Computed values

Formula & Symmetry & System & Functional & Remark & Result & observed \\
\hline
lead monoselenide & - & sheet & rSCAN & doubtful & ionization energy 4.91 eV & - \\
SiSn & No. 221 & - & SCAN & doubtful: it includes the strain energy of another functional's geometry & formation energy 0.67 eV per atom & - \\
SnHfO4 & No. 113 & under uniaxial strain of +3% in the [110] direction & r2SCAN+rVV10 & - & calculated band gap 3.10 eV & - \\
Ca5OSe4 & No. 139 & 8 GPa & PBEsol & - & change in volume -10.98 % & - \\
hexagonal lanthanum sesquioxide & - & - & MACE-MPA-0 (machine-learned potential) & - & formation energy -3.60 eV per atom & formation enthalpy -428.7 kcal/mol, or -3.718 eV/atom (hexagonal, 298.15 K) \\
BaPb2Sn3O9 & No. 123 & (001) in-plane biaxial strain of +1% & PBEsol & - & electron effective mass 0.17 electron masses & - \\
Zr6CN3 & No. 146 & (0001) in-plane biaxial strain of -3% & PBE & - & volume 14.2 Å³ per atom & - \\
CdF2 & - & sheet, +3.2% uniaxial strain along a shortest lattice vector & PBE+D3 & - & electron effective mass 0.55 electron masses & - \\